{"compound": "Sc6AlSn2", "space_group": "P-62m", "method": "r2SCAN", "colour CIELAB (L*)": 75, "colour CIELAB (a*)": 4, "colour CIELAB (b*)": 4, "colour CIELAB (C*)": 6}